We ran r2SCANh on Li₂CaSnGeTe₄ (#8) and found that its calculated lowest direct bandgap is 1.41 eV and its crystal density is 4.91 g/cm³. We ran r2SCAN meta-GGA on Hf₄O₅N₂ (#108) and found that its modulus of rigidity (G) is 125 GPa and its modulus of elasticity is 319 GPa. When aurostibite (gold diantimonide) is calculated with r2SCAN+rVV10, the net magnetic moment μ is 0.0 μ_B/atom. When Be₂Ge₃O₈ (#14) is calculated with r2SCAN meta-GGA, the formation energy is -2.1 eV atom⁻¹.